DFT results

crystal, symmetry, system, theory, result
In2SSn, "R-3m, no. 166", -, GGA-PBEsol, C13 44.47 GPa; C33 62.38 GPa; C44 21.34 GPa; Hill-averaged Poisson ratio 0.411; polycrystalline longitudinal elastic wave velocity vl 3.141 km/s; polycrystalline transverse sound velocity 1.218 km/s
IrSn2, "I4/mcm, no. 140", same cell size and shape as CoSn2, r²SCAN, "bulk resistivity × MFP, c direction 19.77 10⁻¹⁶ Ω m²"